Calculated properties

Task: estimate the HSE result for a tin atom occupying a bismuth lattice site in RbKAuBi (No. 40) (1-in-8 replacement).
Answer: calculated E_LUMO − E_HOMO 0.630 eV, cell spin magnetic moment 1 μB and maximum local spin moment 0.233 μB

Q: What does rVV10 give for Ge substituting for Ga (next to 1 In and 3 Se) in InGaSSe (R3m) (1 in 8) (remark: doubtful: the moment doesn't fit the electron count, so bands are partly filled on this k-mesh)?
A: The calculated E_LUMO − E_HOMO is 0.000 eV.

Q: What does LDA give for In8As3Sb5 (R3m)?
A: The calculated E_LUMO − E_HOMO is 0.000 eV.

Q: What does LDA give for Si substituting for P in LaPS (Pnma) (12.5% Si)?
A: The calculated E_LUMO − E_HOMO is 0.000 eV.

Q: What does HSE give for a neutral gallium-on-phosphorus antisite in In2GaPSb2 (No. 156) (24-site supercell) (remark: doubtful: the moment doesn't fit the electron count, so bands are partly filled on this k-mesh)?
A: The calculated E_LUMO − E_HOMO is 0.000 eV, the cell spin magnetic moment is 0.750 μB and the maximum local spin moment is 0.138 μB.

Task: estimate the BEEF-vdW result for Ruddlesden-Popper Sr3Mn2O7 (remark: not the ground state).
Answer: calculated E_LUMO − E_HOMO 0.056 eV

Q: What does HSE06+D3(BJ) give for a lead atom occupying an antimony lattice site (site 3 of 4) in Sb2S3 (antimony trisulfide) (No. 2) (1-in-16 replacement)?
A: The calculated E_LUMO − E_HOMO is 0.000 eV.

Task: estimate the HISS result for Si substituting for As (site 3 of 6) in In2Al5As6Sb (R3m) (16.7% Si) (remark: doubtful: the moment doesn't fit the electron count, so bands are partly filled on this k-mesh).
Answer: calculated E_LUMO − E_HOMO 0.000 eV, cell spin magnetic moment 0.556 μB and maximum local spin moment 0.145 μB

Task: estimate the GGA-PBEsol result for a neutral indium-on-antimony antisite (site 1 of 4) in In4GaPSb4 (No. 8) (30-site supercell).
Answer: calculated E_LUMO − E_HOMO 0.000 eV

Q: What does DD-r²SCANH give for Ir substituting for In in β-InSe (P63/mmc) (1 in 16) (remark: doubtful)?
A: The calculated E_LUMO − E_HOMO is 0.000 eV, the cell spin magnetic moment is 0.500 μB and the maximum local spin moment is 0.302 μB.

Task: estimate the r²SCAN+D3(BJ) result for a neutral selenium-on-tellurium antisite (site 2 of 4) in Hf4SSe3Te4 (No. 6) (24-site supercell).
Answer: calculated E_LUMO − E_HOMO 0.164 eV

Q: What does r²SCAN give for a silicon atom occupying a phosphorus lattice site (site 4 of 7) in In3Ga4P7 (No. 160) (with 14.3% silicon)?
A: The calculated E_LUMO − E_HOMO is 0.000 eV.

Task: estimate the HSE result for In6PAs2Sb3 (No. 156).
Answer: calculated E_LUMO − E_HOMO 0.090 eV

Task: estimate the LDA result for a neutral S vacancy (site 2 of 4) in a sheet of Hf4ZrS8Te2 (30-atom cell).
Answer: calculated E_LUMO − E_HOMO 0.081 eV

Q: What does HSE give for a zinc atom occupying a lithium lattice site (6-fold site) in NaLi2CoF6 (No. 146) (1-in-8 replacement)?
A: The calculated E_LUMO − E_HOMO is 0.000 eV, the cell spin magnetic moment is 15 μB and the maximum local spin moment is 3.303 μB.

Task: estimate the HSE result for a neutral phosphorus interstitial in TaNb2P3 (No. 8) (48-site supercell).
Answer: calculated E_LUMO − E_HOMO 0.000 eV

Q: What does GGA-PBEsol give for a gallium atom occupying a lead lattice site (next to 2 S, 1 Se and 3 Te) in Pb8S3SeTe4 (No. 166) (1-in-16 replacement)?
A: The calculated E_LUMO − E_HOMO is 0.000 eV.

Task: estimate the HSE06+D3(BJ) result for Bi8Se5Cl (No. 166) (distant dopant pair).
Answer: calculated E_LUMO − E_HOMO 0.000 eV

Task: estimate the HISS result for an antimony atom occupying a silicon lattice site in X1-gadolinium oxyorthosilicate (1-in-4 replacement).
Answer: calculated E_LUMO − E_HOMO 2.209 eV, cell spin magnetic moment 57 μB and maximum local spin moment 6.932 μB

Q: What does r²SCAN give for a rhodium atom occupying a tungsten lattice site (6-fold site) in La2W2O9 (No. 2) (1-in-4 replacement)?
A: The calculated E_LUMO − E_HOMO is 1.007 eV.

Task: estimate the OFR2 result for a niobium atom occupying a selenium lattice site (site 1 of 3) in HfSe3 (hafnium triselenide) (No. 11) (1-in-24 replacement).
Answer: calculated E_LUMO − E_HOMO 0.000 eV

Task: estimate the GGA-PBEsol result for Ge substituting for Ga in InGaAs2 (I-42d) (10% Ge).
Answer: calculated E_LUMO − E_HOMO 0.000 eV

Q: What does GGA-PBEsol give for CdHg5Te6 (P3m1)?
A: The calculated E_LUMO − E_HOMO is 0.000 eV.

Q: What does r²SCAN give for a germanium atom occupying an antimony lattice site in SrAuSbTe3 (No. 11) (1-in-4 replacement)?
A: The calculated E_LUMO − E_HOMO is 0.000 eV.

Task: estimate the HSE result for a selenium atom occupying an arsenic lattice site (site 1 of 2) in ordered InP0.5As0.5 (No. 146) (1-in-8 replacement).
Answer: calculated E_LUMO − E_HOMO 0.000 eV

Q: What does WC give for a tin atom occupying a gallium lattice site in CdGaSbTe (No. 160) (1-in-7 replacement)?
A: The calculated E_LUMO − E_HOMO is 0.000 eV.

Q: What does HSE give for an erbium atom occupying a lanthanum lattice site in orthorhombic lanthanum gallate (1-in-8 replacement)?
A: The calculated E_LUMO − E_HOMO is 5.505 eV, the cell spin magnetic moment is 3 μB and the maximum local spin moment is 2.960 μB.

Task: estimate the HSE result for a germanium atom occupying a nitrogen lattice site (site 5 of 7) in In6AlN7 (No. 160) (with 14.3% germanium).
Answer: calculated E_LUMO − E_HOMO 0.000 eV

Task: estimate the HSE result for Ti substituting for Al in chalcopyrite CuAlS2 (I-42d) (1 in 8).
Answer: calculated E_LUMO − E_HOMO 2.096 eV, cell spin magnetic moment 1 μB and maximum local spin moment 0.843 μB

Task: estimate the r²SCAN result for Al6C3N2 (No. 166).
Answer: calculated E_LUMO − E_HOMO 0.025 eV

Q: What does LDA give for an iridium atom occupying a vanadium lattice site in CaV2O5 (No. 59) (1-in-8 replacement)?
A: The calculated E_LUMO − E_HOMO is 0.000 eV.

Q: What does DD-r²SCANH give for a titanium atom occupying a magnesium lattice site in magnesium metasilicate post-perovskite (1-in-10 replacement)?
A: The calculated E_LUMO − E_HOMO is 4.696 eV, the cell spin magnetic moment is 2 μB and the maximum local spin moment is 1.462 μB.